Simulation summary

Hg substituting for Ag in CsRb2Ag3Bi2 (space group R-3m) (1 in 12) was studied in r2SCAN+D3(BJ)-ATM (remark: doubtful: the k-mesh, or the interpolation on it, may be too coarse), where its substitution energy equals 0.3 eV.
InTaO4 (space group Cmmm) was studied in HISS, where its theoretical direct band gap equals 5.028 eV.
Within hybrid DFT (HSE06), a two-dimensional (2D) nanosheet of trigonal cobalt trichloride (space group P-31m) (1 layer) is found to have an ionization energy of 8.3 eV.
monoclinic Au-Zn compound AuZn₅ (space group P2₁/m) was studied in DFT (r2SCAN), where its shortest interatomic distance equals 2.601 Å.
Within DFT (PBEsol), monoclinic La-Au-Sn compound La₃Au₄Sn₂ (010) (space group C2/m) (4.7 Å film) (remark: doubtful: this method may have relaxed the cell to another structure than the given one) is found to have a workfunction of 3.8 eV.
orthorhombic GaIn₂P₂Sb (010) (space group Imm2) (12.5 Å film) was studied in PET-OMat-S (machine-learned potential), where its surface energy per unit area equals 0.6 J m⁻².
Within SCAN+rVV10, orthorhombic sodium iodate (100) (space group Pnma) (9.6 Å film) (remark: doubtful: it includes the strain energy of another functional's geometry) is found to have a surface energy per unit area of 0.5 J m⁻².
Within DFT (r2SCAN), tetragonal ClO₃ScSr₂ (space group P4/nmm) is found to have a volume of 17 Å³/atom.